Computed values

Crystal & System & Functional & Remark & Potential energy with respect to the substrate at rest and the projectile at infinite separation [eV] \\
\hline
Si(111) carrying a monolayer of CH$_3$, one on every top Si & one impact of a neutral 25 eV Ar atom, θ = 0°, aim point 0.1 Å from the topmost Si atom, impact parameters 0.96 Å to H at 2.3 Å above the top and 0.99 Å to H at 2.3 Å above the top, T = 0 K, at peak force on the projectile & PBEsol on r2SCAN geometries & not checked against measurements; one trajectory, not a mean & 7.69 \\
reconstructed F-terminated amorphous SiO$_2$ & one impact of a neutral 35 eV Ar atom, normal incidence, aim point 0.1 Å from the highest-lying Si, line–atom distances 0.89 Å (F, 0.8 Å above top) and 0.10 Å (Si, 0.4 Å below top), 0 K slab, at the peak of the force on the projectile & r2SCAN+rVV10 on r2SCAN geometries & not checked against measurements; one trajectory, not a mean; a learned potential made the glass & 9.01 \\
fluorinated m-HfO$_2$($\bar{1}$11) slab with F coverage of 18.3 nm⁻² & one impact of a neutral 25 eV Cl atom, normal incidence, impact parameter 1.14 Å to F (1.0 Å above the top) and 1.30 Å to Hf (0.5 Å below the top), slab at 0 K, at the instant of peak force on the projectile & r2SCAN+rVV10 on r2SCAN geometries & not checked against measurements; one trajectory, not a mean & 12.48 \\
Cl-covered GaN(0001), θ = 0.75 per top Ga atom & one impact of a neutral 25 eV Ar atom, normal incidence, impact parameter 1.42 Å to Cl (1.8 Å above the top) and 0.16 Å to Ga (0.1 Å below the top), slab at 0 K, at the instant of peak force on the projectile & r2SCAN+rVV10 on r2SCAN geometries & not checked against measurements; one trajectory, not a mean & 10.90 \\
β-Si$_3$N$_4$(0001) with 6.0 Si-H per nm² alongside 6.0 NH per nm² & one impact of a neutral 25 eV Ar atom, normal incidence, impact parameter 0.10 Å to H (0.6 Å above the top) and 0.53 Å to N (0.2 Å below the top), slab at 0 K, at the instant of peak force on the projectile & PBEsol on r2SCAN geometries & not checked against measurements; one trajectory, not a mean & 9.80 \\
Cl-terminated Ge(100)-(2×1) (one Cl per dimer atom) & one impact of a neutral 50 eV Ar atom, incident along the surface normal, impact point 0.1 Å from the centre of the widest gap among the topmost atoms, path 0.09 Å from Ge at 2.6 Å below the top and 1.91 Å from Ge at 4.0 Å below the top, substrate at 0 K, snapshot at maximum force on the projectile & r2SCAN meta-GGA & not checked against measurements; one trajectory, not a mean & 34.37 \\